DFT results

With SevenNet-l3i5 (machine-learned potential), we obtain for PbZrBa2O6 (space group Fm-3m) a bulk modulus K of 135 GPa.
With optB88-vdW, we obtain for MgGeSe2 (space group P-3m1) a bulk modulus K of 56 GPa.
Calculations on Al2BeSiAs4 (space group I-42m) with PET-OMat-S (machine-learned potential) yield a bulk modulus K of 70 GPa.
Calculations on Nb4MoN5 (space group P-6m2) with HSE06 yield a bulk modulus K of 360 GPa.
Calculations on Sn3Zn3Sb4P2 (space group Cm) with MACE-MPA-0 (machine-learned potential) yield a bulk modulus K of 46 GPa.
Calculations on KAgTe (space group P-6m2) with PET-OMAD-S (machine-learned potential) yield a bulk modulus K of 26 GPa.
Calculations on ZnInMgSr (space group R3m) with MACE-MPA-0 (machine-learned potential) yield a bulk modulus K of 26 GPa.
With PBEsol, we obtain for SrCsSb2As2 (space group Pm) a bulk modulus K of 27 GPa.
With HSEsol, we obtain for GaHfSc2 (space group P4/mmm) a bulk modulus K of 88 GPa.
With PET-MAD-S 1.6+D3(BJ) (machine-learned potential), we obtain for AlPdZrLi (space group F-43m) a bulk modulus K of 117 GPa.
Calculations on ordered Hg0.8Zn0.2S0.4Se0.6 (space group Imm2) with Stillinger-Weber (force field) yield a bulk modulus K of 61 GPa.
With PBEsol, we obtain for AlInTe3 (space group R3c) a bulk modulus K of 52 GPa.
Calculations on Ni3ZnSi2 (space group P6/mmm) with MACE-MPA-0 (machine-learned potential) yield a bulk modulus K of 153 GPa.
With PET-OMAD-S (machine-learned potential), we obtain for Ga5N2P3 (space group Imm2) a bulk modulus K of 102 GPa.
Calculations on AuLaGe2 (space group R-3m) with PET-OMat-S (machine-learned potential) yield a bulk modulus K of 79 GPa.
Calculations on ZnNiRhSc (space group F-43m) with HSE06 yield a bulk modulus K of 147 GPa.
Calculations on NiCs2Br5 (space group I4mm) with PBEsol yield a bulk modulus K of 11 GPa.
With LDA, we obtain for BaBeSi (space group Pnma) a bulk modulus K of 43 GPa.
With PET-MAD-S 1.6 (machine-learned potential), we obtain for Ca2TeF2 (space group I4/mmm) a bulk modulus K of 57 GPa.
With HSE06, we obtain for Hf3VAl2C2 (space group P3m1) a bulk modulus K of 143 GPa.
With PET-OMAD-S (machine-learned potential), we obtain for ordered Cd0.6Mg0.4S0.2Te0.8 (space group Imm2) a bulk modulus K of 41 GPa.
Calculations on YIn3Sb2Te6 (space group Cm) with r2SCAN yield a bulk modulus K of 20 GPa.
Calculations on NiGa2Al6 (space group P-62m) with HSE06 yield a bulk modulus K of 87 GPa.
Calculations on MgSn2HgS4 (space group P2/m) with PET-OMAD-S (machine-learned potential) yield a bulk modulus K of 65 GPa.
Calculations on AcKSeTe (space group R3m) with PBEsol yield a bulk modulus K of 28 GPa.
With r2SCAN, we obtain for delafossite AgAlO2 (space group R-3m) (at 12 GPa) a bulk modulus K of 228 GPa.
Calculations on AlZn2Ba (space group R-3m) with PBEsol yield a bulk modulus K of 44 GPa.
Calculations on ordered Mg0.5Hg0.25Zn0.25Se (space group Pmm2) with LDA yield a bulk modulus K of 56 GPa.
Calculations on Cd4PbSeTe4 (space group I4/mmm) with PBEsol yield a bulk modulus K of 54 GPa.
With PET-OMAD-S+D3(BJ) (machine-learned potential), we obtain for CdAg2SiS4 (space group Pmn2_1) a bulk modulus K of 68 GPa.
With MACE-MPA-0 (machine-learned potential), we obtain for Ga3CuSr (space group I4mm) a bulk modulus K of 51 GPa.
Calculations on GaZnIr2 (space group P4/mmm) with PBEsol yield a bulk modulus K of 244 GPa.